Computed values

Crystal  Space group  Case  Functional  Remark  Result
monoclinic HfO2  P21/c  Ca on Hf's site next to a vacancy of O, charge +1, spin 1/2, on the O site with 3 Hf at a mean 2.08 Å, about C1 symmetry, nucleus: Hf with 7 O at 2.04 to 2.23 Å, 2.23 Å from the atom with the most spin  PBEsol on HSE06 geometries  this charge is never the stable one  site spin magnetisation (Voronoi-cell integration) -0.010 electrons
4H-SiC  -  Ru(Si), 4H polytype, charge +1, spin 1/2, on the hexagonal site of Si, about C1 symmetry, nucleus: Si with 4 C at 1.88 to 1.91 Å, 3.11 Å from the atom with the most spin  DD-PBE0 on HSE06 geometries  sensitive to the k-mesh  site spin magnetisation (Voronoi-cell integration) 0.019 electrons
monoclinic ZrO2  P21/c  Mo on Zr's site, charge +1, spin 1/2, about C1 symmetry, nucleus: Mo with 7 O at 1.88 to 2.31 Å, part of the defect and with the most spin  DD-PBE0 on HSE06 geometries  -  site spin magnetisation (Voronoi-cell integration) 0.815 electrons
hexagonal La2O3  P-3m1  Ge(La), charge -2, spin 1/2, about C1 symmetry, nucleus: La with 7 O at 2.33 to 3.15 Å, 3.71 Å from the atom with the most spin  HSE06  this charge is never the stable one  site spin magnetisation (Voronoi-cell integration) 0.036 electrons; Np↑ − Np↓ in the atom's PAW sphere 0.002 electrons; integrated d spin density inside the atomic PAW sphere 0.008 electrons; f-orbital spin population in the atom's PAW sphere 0.004 electrons